Computed values

At the r2SCAN meta-GGA level, CaEuAu2In4 (Amm2) shows an occupation n_5s per In atom of 1.2, an In 5s-band center vs. E_F (occupied states) of -5.76 eV, an occupation n_5p per In atom of 2.3 and an In 5p-band center vs. E_F (occupied states) of -2.85 eV.